Q: What does a mean-field microkinetic model on rev-vdW-DF2 (worse than guessing on published processes) give for thermal ALD of Rh on Rh(100) from Rh(CH2CHCHCH2)Cp, then H2 (doses: 10 Pa for 2 s then 100 Pa for 10 s, with 5 s purges) (remark: this model missed its lab check; the precursor already loosens a ligand as it lands; the model has no sink for the precursor's carbon, so any that stays limits growth; self-limited growth)?
A: The net Rh growth per cycle (200 °C) is 0.19 atoms/nm², the net Rh growth per cycle (300 °C) is 1.1 atoms/nm² and the net Rh growth per cycle (400 °C) is 0.99 atoms/nm².